NiP<sub>3</sub> [Im-3]; DFT (r2SCAN); volumetric mass density: 4.25 g cm⁻³; energy above the convex hull of competing phases: -6 meV atom⁻¹; cohesive energy (E<sub>coh</sub>): 4.04 eV/atom; electronic DOS g(E<sub>F</sub>): 0.48 per eV per atom; vs measured: density = 4.212 g/cm³ (x-ray)
Ba2LaSbO6 [C2/m]; DFT (r2SCAN); volumetric mass density: 6.49 g cm⁻³; energy above the convex hull of competing phases: -78 meV atom⁻¹; cohesive energy (E<sub>coh</sub>): 5.62 eV/atom